Computed values

formula; symmetry; case; lab value; theory; result
PtNi3; Cmmm; +4.5% shear deformation between [010] and [100]; unstrained Ni0.75Pt0.25 (alloy): saturation moment per atom = 0.44 μB; PBEsol; net magnetization 0.5 Bohr magnetons per atom
Ba2BiVO6; P4/mmm; -; -; PBEsol; density of states within about 0.2 eV of the Fermi energy 0.228 states/eV per atom